Simulation summary

[PBEsol+D3(BJ)] Ag4In2B2PSe7 in P1, middle pair (remark: doubtful: it includes the strain energy of another functional's geometry): defect pairing energy (negative when pairing is favourable) = -0.153 eV
[r²SCAN+rVV10] Pb2FeBiO6 in C2/m, (010) surface, 5.7 Å film (remark: not the ground state): ionization energy = 5.8 eV
[r2SCAN] Ag2CdSiS4 in Pmn2_1, #31, arsenic incorporated on the cadmium sublattice (As_Cd), 1 in 4: a-axis lattice constant = 7.886 angstrom, cell parameter along the b axis = 6.873 angstrom, c lattice constant = 6.604 angstrom, doped-site bond distance d_avg, averaged over the 4 nearest neighbours = 2.660 angstrom, per-atom volume change ΔV/V0 = 0.559 %
[DD-RSH-CAM] K2BaCd2Te4 in P-1, #2: computed largest spacing between adjacent energy levels near the Fermi level = 2.572 eV, computed HOMO-LUMO gap = 2.572 eV